Computed values

| Compound | Symmetry | Theory | Result |
|---|---|---|---|
| chromium ruthenium iron phosphide (CrRuFe2P4) | Pm, No. 6 | HSE06 | computed band-gap energy 0.00 eV |
| intermetallic MnCo2Al | Pm-3m, No. 221 | PET-OMat-S (machine-learned potential) | polycrystalline shear wave velocity 3.625 km/s; ΘD (elastic) 531.9 K |